Calculated properties

According to r²SCAN, the point defect $\mathrm{Ag_{Si}}$ in alpha-quartz SiO$_{2}$ (net charge -1 e) has a Q_O (Bader, single atom at r = 4.0 Å from the defect centre) of -1.62 e.